DFT results

compound & space group & functional & lowest optical phonon frequency at Γ (imaginary shown as negative) [1/cm] \\
\hline
trigonal ordered Ge$_{0.25}$Si$_{0.75}$ & P3m1 & DFT-PBEsol & 79.49 \\